First-principles data

r²SCAN predicts that YNiCu in P-6m2 (remark: without LO-TO splitting) has an ω_max(Γ) of 241 1/cm.
PBEsol predicts that W3Ta2C5 in Amm2 (remark: without LO-TO splitting) has an ω_max(Γ) of 653 1/cm.
r²SCAN predicts that Mo2Co in I4/mcm (remark: without LO-TO splitting) has an ω_max(Γ) of 327 1/cm.
PBEsol predicts that MgLaCu2 in Fm-3m (remark: without LO-TO splitting) has an ω_max(Γ) of 206 1/cm.
HSE06 predicts that Al3Co2Cu in P4/mmm (at the lattice parameters of AgCo2Al3) (remark: without LO-TO splitting) has an ω_max(Γ) of 370 1/cm.
HSE06 gives TlPdMg4 in I422 (remark: without LO-TO splitting) an ω_max(Γ) of 253 1/cm.
HSE06 predicts that MoV4C4 in I4/m (remark: without LO-TO splitting) has an ω_max(Γ) of 762 1/cm.
HSE06 predicts that RhIrBaO6 in P312 (remark: without LO-TO splitting) has an ω_max(Γ) of 725 1/cm.